Within DFT-r2SCAN, SnHgCu2Se3S in Cm is found to have a volumetric mass density of 6.232 g/cc, a mean NN distance of 2.400 angstrom, a lattice parameter a of 8.187 angstrom, a b of 8.204 angstrom, a unit-cell edge length c of 6.979 angstrom and a β angle of the conventional unit cell of 125.6 °.

Within r2SCAN+D3(BJ), Pt2TaSeS4Te in Cm is found to have a volumetric mass density of 8.014 g/cc, a mean NN distance of 2.426 angstrom, a lattice parameter a of 13.19 angstrom, a b of 3.532 angstrom, a unit-cell edge length c of 8.336 angstrom and a β angle of the conventional unit cell of 104.9 °.

Within r2SCAN+D3(BJ), Ga2Al2TeSeS2 in Cm is found to have a volumetric mass density of 3.902 g/cc, a mean NN distance of 2.395 angstrom, a lattice parameter a of 16.36 angstrom, a b of 3.755 angstrom, a unit-cell edge length c of 6.476 angstrom and a β angle of the conventional unit cell of 96.92 °.

Within DFT-r2SCAN, Sn4S7O in R3 is found to have a volumetric mass density of 5.015 g/cc, a mean NN distance of 2.440 angstrom, a lattice parameter a of 8.539 angstrom, a unit-cell edge length c of 11.25 angstrom, an average distance from O to its 3 nearest neighbors of 2.226 angstrom and an average distance from S to its 3 nearest neighbors of 2.588 angstrom.

Al3CuMo2 in P6_3/mmc was studied in DFT-r2SCAN, where its volumetric mass density equals 6.657 g/cc, its mean NN distance equals 2.553 angstrom, its lattice parameter a equals 5.028 angstrom, its unit-cell edge length c equals 7.665 angstrom and its average distance from Mo to its 16 nearest neighbors equals 2.913 angstrom.

Within DFT-HSE06, In3Al2LiS4Se4 in P-4 is found to have a volumetric mass density of 3.994 g/cc, a mean NN distance of 2.363 angstrom, a lattice parameter a of 5.513 angstrom, a unit-cell edge length c of 11.62 angstrom, an average distance from In to its 4 nearest neighbors of 2.560 angstrom and an average distance from Al to its 4 nearest neighbors of 2.335 angstrom.

Experimentally, CoSbTe (marcasite type, Pnnm) has a density of 8.11 g/cm³ (298 K, X-ray density). CoSbTe in P2_1/c was studied in DFT-r2SCAN, where its volumetric mass density equals 8.177 g/cc, its mean NN distance equals 2.532 angstrom, its lattice parameter a equals 6.499 angstrom, its b equals 6.218 angstrom, its unit-cell edge length c equals 6.484 angstrom and its β angle of the conventional unit cell equals 107.1 °.

MgZnGa4Se6Te2 in C2 was studied in DFT-HSE06, where its volumetric mass density equals 4.903 g/cc, its mean NN distance equals 2.470 angstrom, its lattice parameter a equals 8.089 angstrom, its b equals 11.17 angstrom, its unit-cell edge length c equals 8.231 angstrom and its β angle of the conventional unit cell equals 91.00 °.

Zn6PdNiRh4 in I4/mmm was studied in DFT-r2SCAN, where its volumetric mass density equals 10.16 g/cc, its mean NN distance equals 2.569 angstrom, its lattice parameter a equals 4.226 angstrom, its unit-cell edge length c equals 17.74 angstrom, its average distance from Pd to its 8 nearest neighbors equals 2.572 angstrom and its average distance from Ni to its 8 nearest neighbors equals 2.572 angstrom.

Zr2TeSe3 in Cm was studied in DFT-PBEsol, where its volumetric mass density equals 6.915 g/cc, its mean NN distance equals 2.770 angstrom, its lattice parameter a equals 10.38 angstrom, its b equals 3.645 angstrom, its unit-cell edge length c equals 7.987 angstrom and its β angle of the conventional unit cell equals 119.6 °.

Within DFT-r2SCAN, HfAgCuP2 in Cm is found to have a volumetric mass density of 7.953 g/cc, a mean NN distance of 2.442 angstrom, an average distance from Cu to its 4 nearest neighbors of 2.446 angstrom and an average distance from Ag to its 4 nearest neighbors of 2.547 angstrom.

Within DFT-r2SCAN, VNb4Ta3Zr4N4 in I4mm is found to have a volumetric mass density of 9.510 g/cc, a mean NN distance of 2.312 angstrom, a lattice parameter a of 4.666 angstrom, a unit-cell edge length c of 22.23 angstrom, a mean nearest-neighbour distance of Ta of 2.331 angstrom and a mean nearest-neighbour distance of V of 2.788 angstrom.

Cs2Br2ClF3 in P3m1 was studied in DFT-HSE06, where its volumetric mass density equals 2.986 g/cc, its mean NN distance equals 2.280 angstrom, its lattice parameter a equals 5.021 angstrom, its unit-cell edge length c equals 13.20 angstrom, its mean nearest-neighbour distance of F equals 1.980 angstrom and its mean nearest-neighbour distance of Cl equals 2.317 angstrom.

Within DFT-PBEsol, Cd2ZnMgO4 in Pmmm is found to have a volumetric mass density of 6.774 g/cc, a mean NN distance of 2.257 angstrom, a lattice parameter a of 3.208 angstrom, a b of 4.523 angstrom, a unit-cell edge length c of 6.395 angstrom and an average distance from Cd to its 6 nearest neighbors of 2.264 angstrom.

Within DFT-r2SCAN, BiIn2Sb in P-4m2 is found to have a volumetric mass density of 6.308 g/cc, a mean NN distance of 2.870 angstrom, an average distance from Sb to its 4 nearest neighbors of 2.857 angstrom and an average distance from Bi to its 4 nearest neighbors of 2.908 angstrom.

Within DFT-r2SCAN, PbAg6Mg5 in C2/m is found to have a volumetric mass density of 7.153 g/cc, a mean NN distance of 2.824 angstrom and an average distance from Pb to its 14 nearest neighbors of 3.170 angstrom.

InGa3Sb2Bi2 in C2 was studied in DFT-r2SCAN, where its volumetric mass density equals 6.409 g/cc, its mean NN distance equals 2.706 angstrom, its lattice parameter a equals 14.16 angstrom, its b equals 6.349 angstrom, its unit-cell edge length c equals 6.349 angstrom and its β angle of the conventional unit cell equals 116.5 °.

Within DFT-r2SCAN, Sn6Sr8SiGe in Fmm2 is found to have a volumetric mass density of 4.720 g/cc, a mean NN distance of 3.129 angstrom, a lattice parameter a of 8.882 angstrom, a b of 10.06 angstrom, a unit-cell edge length c of 23.85 angstrom and an average distance from Si to its 2 nearest neighbors of 2.767 angstrom.

Within DFT-r2SCAN, Ta2ZrGe6 in C222 is found to have a volumetric mass density of 9.875 g/cc, a mean NN distance of 2.681 angstrom, a lattice parameter a of 5.034 angstrom, a b of 8.664 angstrom, a unit-cell edge length c of 6.854 angstrom and an average distance from Zr to its 10 nearest neighbors of 2.835 angstrom.

GaAl3Y4O12 in P-1 was studied in DFT-HSE06, where its volumetric mass density equals 5.603 g/cc, its mean NN distance equals 1.973 angstrom, its lattice parameter a equals 5.187 angstrom, its b equals 5.386 angstrom, its unit-cell edge length c equals 7.408 angstrom and its average distance from Ga to its 6 nearest neighbors equals 1.974 angstrom.

HgCdBaCs2S4 in Cm was studied in DFT-r2SCAN, where its volumetric mass density equals 4.790 g/cc, its mean NN distance equals 2.837 angstrom, its lattice parameter a equals 16.91 angstrom, its b equals 4.404 angstrom, its unit-cell edge length c equals 8.389 angstrom and its β angle of the conventional unit cell equals 110.4 °.

RuCo3Zr4Si4 in P-1 was studied in DFT-r2SCAN, where its volumetric mass density equals 6.946 g/cc, its mean NN distance equals 2.451 angstrom, its lattice parameter a equals 5.186 angstrom, its b equals 6.327 angstrom, its unit-cell edge length c equals 6.327 angstrom and its average distance from Co to its 6 nearest neighbors equals 2.430 angstrom.

Within DFT-r2SCAN, Sc6Ge2N in Fm-3m is found to have a volumetric mass density of 4.283 g/cc, a mean NN distance of 2.366 angstrom, a lattice parameter a of 8.730 angstrom and an average distance from Ge to its 12 nearest neighbors of 3.087 angstrom.

Within DFT-PBEsol, Pb4Ag3ZnBa4 in Imm2 is found to have a volumetric mass density of 7.717 g/cc, a mean NN distance of 3.064 angstrom, a lattice parameter a of 4.888 angstrom, a b of 18.24 angstrom, a unit-cell edge length c of 8.528 angstrom and an average distance from Zn to its 3 nearest neighbors of 2.794 angstrom.

Co2ScLaGeSi in Imm2 was studied in DFT-r2SCAN, where its volumetric mass density equals 6.045 g/cc, its mean NN distance equals 2.492 angstrom, its lattice parameter a equals 5.461 angstrom, its b equals 5.484 angstrom, its unit-cell edge length c equals 14.77 angstrom and its average distance from La to its 8 nearest neighbors equals 3.071 angstrom.

GaAl3Ni4Mn4Nb4 in P-43m was studied in DFT-r2SCAN, where its volumetric mass density equals 7.701 g/cc, its mean NN distance equals 2.574 angstrom, its lattice parameter a equals 5.950 angstrom, its average distance from Al to its 8 nearest neighbors equals 2.575 angstrom and its average distance from Ga to its 8 nearest neighbors equals 2.582 angstrom.

ScAlCl6 in R3 was studied in r2SCAN+D3(BJ), where its volumetric mass density equals 2.487 g/cc, its mean NN distance equals 2.346 angstrom, its lattice parameter a equals 6.150 angstrom, its unit-cell edge length c equals 17.41 angstrom, its average distance from Sc to its 6 nearest neighbors equals 2.485 angstrom and its average distance from Al to its 6 nearest neighbors equals 2.326 angstrom.

Within DFT-HSE06, GaIn3Pb2O8 in R-3m is found to have a volumetric mass density of 7.863 g/cc, a mean NN distance of 2.122 angstrom, a lattice parameter a of 6.777 angstrom, a unit-cell edge length c of 15.23 angstrom, an average distance from In to its 6 nearest neighbors of 2.211 angstrom and an average distance from Ga to its 6 nearest neighbors of 2.029 angstrom.

Within DFT-r2SCAN, Sn3SiSe5O3 in C2 is found to have a volumetric mass density of 4.818 g/cc, a mean NN distance of 2.121 angstrom, a lattice parameter a of 7.545 angstrom, a b of 10.71 angstrom, a unit-cell edge length c of 7.062 angstrom and a β angle of the conventional unit cell of 92.59 °.

PtPdSi2S6 in Cm was studied in r2SCAN+rVV10, where its volumetric mass density equals 4.399 g/cc, its mean NN distance equals 2.179 angstrom, its lattice parameter a equals 14.04 angstrom, its b equals 3.419 angstrom, its unit-cell edge length c equals 9.124 angstrom and its β angle of the conventional unit cell equals 108.5 °.

Within DFT-r2SCAN, SnGePb6 in P-42m is found to have a volumetric mass density of 7.724 g/cc, a mean NN distance of 2.863 angstrom, a lattice parameter a of 6.723 angstrom, a unit-cell edge length c of 6.825 angstrom and an average distance from Pb to its 4 nearest neighbors of 2.948 angstrom.

NbTa3B4 in Pm-3m was studied in DFT-r2SCAN, where its volumetric mass density equals 11.66 g/cc, its mean NN distance equals 2.295 angstrom, its lattice parameter a equals 4.589 angstrom, its average distance from Ta to its 6 nearest neighbors equals 2.295 angstrom and its average distance from Nb to its 6 nearest neighbors equals 2.295 angstrom.